According to r²SCAN, Y3IrO6 [No. 148] has a hole polaron level above the VBM of 1.37 eV and a STH binding energy of 0.64 eV.
At the r2SCAN+rVV10 level, Ba3OTe2 [No. 62] shows a hole polaron level above the VBM of 0.47 eV and a STH binding energy of 0.084 eV.
According to r2SCAN+rVV10, NaTi(CO3)(PO4) [P21] has a hole polaron level above the VBM of 2.66 eV and a STH binding energy of 1.323 eV.
According to r2SCAN+rVV10, dipotassium tetrathionate [No. 9] has a hole polaron level above the VBM of 2.04 eV and a STH binding energy of 0.93 eV.
At the r²SCAN level, Cd2In2O5 [No. 160] shows a hole polaron level above the VBM of 0.81 eV and a STH binding energy of 0.07 eV.
According to r2SCAN+rVV10, protactinium(V) oxybromide [No. 12] has a hole polaron level above the VBM of 1.41 eV and a STH binding energy of 0.415 eV.
According to r²SCAN, Ca5Ga6O14 [Cmc21] has a hole polaron level above the VBM of 2.51 eV, a STH binding energy of 1.08 eV and an O-site self-trapped hole (STH) level above the valence band edge of 2.51 eV.
At the r²SCAN level, CaGaO(BO3) [No. 37] shows a hole polaron level above the VBM of 2.38 eV and a STH binding energy of 1.029 eV.